{"compound": "the reactant complex of the gas-phase ligand exchange MoO2(acac)2 + BCl3 → MoO2(acac)Cl + BCl2OC(CH3)(CHC(CH3)(O))", "system": "singlet; acac: acetylacetonate", "method": "ωB97X-V", "O-B distance (additional bond between the two reactants) [Å]": 1.51, "O-B Mayer bond order (additional bond between the two reactants)": 0.77, "total Hirshfeld charge on the first reactant's atoms [e]": 0.46}